DFT results

compound & space group & system & theory & result \\
\hline
Ni$_8$Te & #139 & - & SevenNet-0 (machine-learned potential) & Hill shear modulus 53.51 GPa; Young's modulus (Voigt–Reuss–Hill average) 146.8 GPa; elastic stiffness c11 267.9 GPa; elastic stiffness c12 131.3 GPa; elastic stiffness c13 167.1 GPa; elastic stiffness c33 251.0 GPa \\
KLiS & #194 & (11-20) surface, thickness t = 8.3 Å & r²SCAN+D3(BJ)-ATM & conduction band minimum below the vacuum level 1.4 eV \\
Cu$_2$InAlSSe$_3$ & #1 & Cl$_{\mathrm{S}}$, site fraction 1/4 & OFR2 & computed largest energy gap near the Fermi level 0.304 eV; computed E$_{gap}$ (HOMO-LUMO) 0.000 eV \\
ZrNb2WN4 & P3m1 & (11-20) surface, 7.4 Å film & HSE06 hybrid DFT & computed VBM–CBM gap 0.0 eV \\